Computed values

crystal, symmetry, system, theory, remark, result
Rh(CH2CHCH2)3* dissociation into Rh(CH2CHCH2)2* and CH2CHCH2* on Rh(111) with 3.8 preadsorbed NH per nm², -, 1.57 nm² cell, harmonic transition-state theory on optB88-vdW//rev-vdW-DF2, "the same calculation in rev-vdW-DF2 missed its lab check on clean surfaces' barriers; any barrier to entering the layer is left out; only an estimate, as no saddle converged; may be too fast, as any rise to the separated fragments isn't counted", "log10 γ (reaction probability per gas-phase collision with the surface, no blocking by the layer, 300 °C) 0.0"
Si(100) 2×1 with both atoms of every dimer bearing one H, -, "etch step (*Si)2(*SiH)SiH + F(g) → (*Si)2(*SiH)Si• + HF(g) (F• taking H), 1.18 nm² cell", rev-vdW-DF2//r2SCAN+rVV10, r2SCAN+rVV10 missed its lab check on barriers; no saddle was found; semilocal DFT tends to lower or remove radicals' barriers, "max_(i<j) (Ej − Ei) along the reaction path, including desorption 0.15 eV"
isolated neutral Ca–Sn diatomic system, -, "lowest electronic state found, head-on collision, by centre-of-mass energy", scalar-relativistic LDA, not checked against measurements, distance of closest approach at 1 eV 2.154 Å; distance of closest approach at 3 eV 1.984 Å; distance of closest approach at 10 eV 1.701 Å; distance of closest approach at 30 eV 1.427 Å; distance of closest approach at 100 eV 1.119 Å; distance of closest approach at 300 eV 0.841 Å
gaseous BClI, -, name: chloroiodoboron, B2GP-PLYP-D3(BJ)//ωB97X-D3(BJ), not checked against measurements, first vertical ionization energy 8.18 eV; vertical EA 0.76 eV; adiabatic electron affinity (AEA) 1.55 eV; VDE (anion) 2.42 eV
the reaction NbCl5(g) + 13/12 Si3H8(g) → NbSi2(s) + 5/4 SiCl4(g) + 13/3 H2(g), -, -, ωB97M-V with measured sublimation enthalpies and rev-vdW-DF2's formation energy of the solid, this method missed its lab check, enthalpy change of the reaction at 298 K -4.15 eV
N2* → 2 N* on Al/Co-terminated CoAl(110), -, -, optB88-vdW//rev-vdW-DF2, not checked against measurements, reaction energy for separately adsorbed reactants and products -0.61 eV
Ru-substituting Co at the [001] symmetric tilt Σ5 (310) grain boundary in CsCl-type RuAl, -, "substituting on the most open Ru site, one solute atom per 0.84 nm²", r2SCAN, not checked against measurements, segregation energy relative to a substitutional site in bulk RuAl (negative = favorable segregation) -0.14 eV
α-quartz SiO2, P3_221, "F on the O site, charge +1", r2SCAN, such values missed their lab check, "initial-state ΔEB(O 1s) w.r.t. perfect crystal (avg. of 3 atoms at r = 2.6 Å from defect center, lower-valued of 2 site types at this r) 1.47 eV; initial-state O 1s core-level binding energy shift relative to the pristine crystal, averaged over 3 atoms at 2.6 Å from the defect center (higher value of 2 inequivalent site types at that distance) 1.53 eV; initial-state O 1s core-level binding energy shift relative to the pristine crystal for an atom 3.4 Å from the defect center 0.75 eV; initial-state ΔEB(O 1s) w.r.t. perfect crystal (avg. of 2 atoms at r = 3.5 Å from defect center, lower-valued of 2 site types at this r) 0.68 eV; initial-state O 1s core-level binding energy shift relative to the pristine crystal, averaged over 2 atoms at 3.5 Å from the defect center (higher value of 2 inequivalent site types at that distance) 0.79 eV; initial-state O 1s core-level binding energy shift relative to the pristine crystal for an atom 3.6 Å from the defect center 0.67 eV"
amorphous indium gallium zinc oxide with an atomic ratio of In:Ga:Zn = 2:1:1, -, "In atom (bonded to 6 O; to 5 O without the defect; 2.62 Å from the defect) at interstitial H (charge -1; as a hydroxyl; nearest metals In at 2.4 Å, In at 2.6 Å, Zn at 2.6 Å, In at 2.6 Å and In at 3.3 Å)", HSE06 on r2SCAN geometries, "such values missed their lab check, which had only other elements; a learned potential made the glass; it may ionize in a larger cell; metals trap two of the electrons, and in HSE06 such forms are almost never as stable as charge +1", indium-115 quadrupolar coupling C_Q -126 MHz
N_O defect in a-In-Ga-Zn-O with a cation ratio of In:Ga:Zn = 5:1:3, -, "charge +1, as N bonded to an O, with O bonded to Zn at 2.04 Å, In at 2.09 Å, Zn at 2.42 Å, and N bonded to Zn at 1.90 Å, In at 2.09 Å, In at 2.21 Å", r2SCAN, a learned potential made the glass, length of the O–N bond 1.515 Å; highest harmonic frequency from a partial Hessian of the defect atoms only 800 cm^-1; Bader charge of that O -0.88 e; Bader charge of that N -0.88 e
beta-Ga2O3, -, "Si on the Ga site, tetrahedral Ga site, charge +1, no free-carrier scattering, 1e20 defects/cm³, averaged over directions", r2SCAN + T-matrix and Boltzmann transport, this method missed its lab check on dopants that give free carriers; the defect's scattering is probably a little low, lattice thermal conductivity at room temperature with defect scattering from force-constant changes only 16.8 W/m-K
InGaZnO4, P2/m, "Zn on the Ga site, with its cations ordered, net spin 1 μB at charge 0 and 0 μB at charge -1", HISS, "such barriers missed their lab check, and real ones can be far lower", "Eb,n (classical, CC diagram, q = 0 before capture) 0.46 eV; Marcus-theory energy barrier to electron capture, initial charge 0 0.62 eV; Marcus hole-capture barrier, q = -1 0.00 eV"
gaseous Ga(tBu-dad)I2, -, "from the crystal with space group P21, 2 formula units per primitive cell", rev-vdW-DF2, -, net dipole moment 5.00 D; average Ga–I bond length 2.543 Å; average Ga–N bond length 1.963 Å
gaseous RuCpH(CO)2, -, name: dicarbonyl(cyclopentadienyl)hydridoruthenium, ωB97X-D3(BJ), -, q_Hirshfeld(Ru) 0.26 e; Hirshfeld charge of the cyclopentadienyl ligand -0.02 e; Hirshfeld partial charge on the terminal hydrogen bound to the central ruthenium -0.09 e; charge per CO ligand (Hirshfeld) -0.08 e
CH2CHCH2O* → CH2CHCH2* + O* on Cu(111), -, -, RPBE//rev-vdW-DF2, not checked against measurements, reaction energy for separately adsorbed reactants and products 0.27 eV
MoO2Br* → MoOBr* + O* on Mo(110), -, -, RPBE//rev-vdW-DF2, this method puts whole depositions too far uphill, reaction energy for separately adsorbed reactants and products -0.71 eV
amorphous indium zinc oxide with an atomic In:Zn ratio of 2:1, -, "Zn atom (neighbours O at 1.92, 1.97 and 2.07 Å; nearest metal Zn at 2.70 Å; 1.84 Å from the defect) at an O vacancy (charge +1; the missing O was bonded to 1 In and 2 Zn; nearest metals Zn at 1.8 Å, In at 2.1 Å, Zn at 2.5 Å, In at 3.5 Å and In at 3.5 Å)", LAK on r2SCAN geometries, not checked against measurements; a learned potential made the glass; the isotropic part lacks core polarization; this form is never the stable one in HSE06, a_iso(⁶⁷Zn) 176 MHz; principal value of A(⁶⁷Zn) with the smallest magnitude 163 MHz; intermediate-magnitude principal value of the ⁶⁷Zn hyperfine tensor 168 MHz; largest-magnitude principal component of the zinc-67 hyperfine interaction 197 MHz
[Ti(C2O4)(OH)(H2O)3]⁺ in aqueous solution, -, "distorted octahedral, singlet, ligand bound by 2 carboxyl O; ligand, in any protonation state: oxalate", ωB97M-V/SMD//B3LYP-D4 with no outer waters, -, IAO partial charge of Ti 1.56 e; intrinsic atomic orbital charge on the oxalate ligand -1.10 e; intrinsic atomic orbital (IAO) charge of the hydroxo ligand -0.17 e; mean q_IAO per H₂O ligand 0.24 e; intrinsic atomic orbital (IAO) charge of the most positive hydrogen 0.460 e
isolated neutral F–Ge diatomic system, -, "lowest electronic state found, classical scattering by the repulsive part of the potential, by centre-of-mass energy", scalar-relativistic PBE0, not checked against measurements, diffusion cross section at 100 eV 2.53 Å²; diffusion cross section at 300 eV 1.51 Å²; diffusion cross section at 1000 eV 0.710 Å²; diffusion cross section at 3000 eV 0.322 Å²
(0001)-oriented β-Si3N4 with 6.0 NH2 and 6.0 NH surface species per nm², -, "band of the bend of NH bonded to two Si (one mode per cell) at the reacting site after the step N-H* + Hf(OMe)4 → N-Hf(OMe)3* + MeOH, 1.5 nm² cell", PBEsol, not checked against measurements; the product may have lower forms, out-of-plane IR intensity per cell 20 km/mol
otherwise H-passivated 4H-SiC(11-20), -, "reaction H2O(g) → OH* + H* (dissociative adsorption; OH goes to the Si atom and H to the C atom) at two bonded surface atoms (bare Si and bare C), 1.07 nm² cell", RPBE//r2SCAN+rVV10, r2SCAN+rVV10 missed its lab check on barriers, energy barrier measured from the adsorbed state 0.06 eV; transition-state energy relative to the separated reactants -0.33 eV; barrier for the reverse reaction 2.88 eV
wurtzite AlN(0001) capacitor with short-circuited Ta(111) electrodes, -, "8 cation planes thick, bcc Ta strained to fit the film, abrupt single-domain model", LDA on r2SCAN+rVV10 geometries, the same calculation in HSE06 missed its lab check; an electrode reconstructed, φBn at the interface where P points from the electrode into the film 2.20 eV; Φn (P pointing toward the interface) 2.23 eV; hole SBH at the interface on the tail side of the polarization vector 2.13 eV; Schottky barrier for holes ΦBp (P toward the contact) 2.09 eV
the reaction SiH3OC(CH3)(CHC(CH3)(O))* → acac* + SiH3* on Si-terminated IrSi(011) (axes b < a < c), -, acac: acetylacetonate, rev-vdW-DF2, "this method missed its lab check; a lower, chelated state may have been missed; the path may rise further; it probably has a faster way to split; only an estimate, as no saddle converged; further bonds break past the saddle", forward activation barrier from the adsorbed reactant 1.06 eV
isolated neutral Ti–Mn diatomic system, -, "lowest electronic state found, relative to the separate atoms", scalar-relativistic PBE0, not checked against measurements, energy relative to the separated atoms at R = 1.1 Å 27.68 eV; energy relative to the separated atoms at R = 1.2 Å 14.50 eV; energy relative to the separated atoms at R = 1.3 Å 7.082 eV; energy relative to the separated atoms at R = 1.4 Å 3.337 eV; energy relative to the separated atoms at R = 1.5 Å 1.649 eV; energy relative to the separated atoms at R = 1.6 Å 0.607 eV
tetragonal (P42/nmc) HfO2 with Mg on 6.25% of the cation sites and compensating vacancies on 3.12% of the O sites, -, "clamped to the polar phase's (111) plane at 0% biaxial strain, in its own lowest orientation, one quasi-random Hf30Mg2O62 cell", r2SCAN+rVV10, "this method missed its lab check; the tetragonal cell is distorted, and is tetragonal only on average", "tr(ε^S)/3 (static, relative) 35.5; static relative permittivity perpendicular to the film plane, strain held fixed, 4-fold axis inclined about 55° to the normal 36.0; lowest principal clamped static permittivity ε^S 19.1; ε2^S (static, ε1^S ≤ ε2^S ≤ ε3^S, principal values) 33.1; ε_max^S (static, largest principal value) 54.3"
monoclinic HfO2, P21/c, "vacancy of O, on the O site with 4 Hf neighbours at a mean 2.20 Å, net spin 1 μB at charge -1 and 2 μB at charge -2", r2SCAN, the spin is unsure; one charge would lose its carrier to a band; such energies were too low in their lab check, vertical electron photoionization energy of the defect in charge state -2 0.42 eV
the gas-phase dissociative electron attachment e⁻ + SbH2Me → SbH2 + CH3⁻, -, -, CCSD(T)//ωB97X-D3(BJ), not checked against measurements, reaction threshold energy from thermochemistry at 0 K 2.30 eV
Pca2₁ Hf0.5Zr0.5O2 with Gd on 3.12% and Ta on 3.12% of the cation sites, -, "stress-free, one quasi-random Hf15Zr15GdTaO64 cell, uniform polarization reversal with the polar and spacer layers swapping roles", r2SCAN, the same calculation in r2SCAN+rVV10 missed its lab check; another path to the same state is lower; real films switch at far lower fields, "intrinsic coercive field from the maximum slope of the switching path, forward 11.5 MV/cm; intrinsic Ec from the steepest slope of the path (backward) 12.3 MV/cm"
O on N's site in a stack of amorphous HfO2 and amorphous SiO2 between TiN(001) electrodes with 1.7 more O per nm², -, "4.2 Å inside the electrode from interface 1 (with the amorphous HfO2), at a site bonded to 6 Ti, 8.6×10¹³ per cm²", HSE06, one site in one model; only its sign was checked against measurements, "ΔΦe, positive for increasing effective work function -0.01 eV"
amorphous SiBCN with 8% H (modelled as Si28B24N54C8H10), -, one H2O molecule, transition-state theory on r2SCAN+rVV10, "not checked against measurements; the glass is a bond-switching model; for the intact gas, which may also react with the glass; may be too low, as a cell with no path isn't counted; uncertain by an order of magnitude or more; a real film may be far more permeable; in some cells what the saddle joins is unconfirmed, or the barrier is only a lower bound for its path, or a lower path may be missing, or the gas only turns or shifts at the saddle", "base-10 logarithm of the dilute-gas permeability P in mol/(m s Pa) at 200 °C, median across 4 cells -19.1; base-10 logarithm of the dilute-gas permeability P in mol/(m s Pa) at 400 °C, median across 4 cells -18.1"
gas-phase ion-pair formation e⁻ + Si(CH2SiMe3)(OMe)3 → Si(OMe)3⁻ + CH2SiMe3⁺ (rearranged) + e⁻, -, -, r2SCAN-D4//ωB97X-D3(BJ), not checked against measurements, reaction threshold energy from thermochemistry at 0 K 9.21 eV
sublimation 1/2 Zn2(C5H11N2)4(s) → ZnC10H22N4(g) (C5H11N2 has SMILES C=C(C)[N-]N(C)C), -, "molecular crystal, space group P21, 2 formula units per primitive cell", r2SCAN+rVV10//rev-vdW-DF2, the same calculation in rev-vdW-DF2 missed its lab check on differences between like compounds, "sublimation energy excluding zero-point and thermal contributions 162.6 kJ/mol; sublimation enthalpy at 298 K, estimated as the static lattice energy magnitude minus 2RT 157.7 kJ/mol"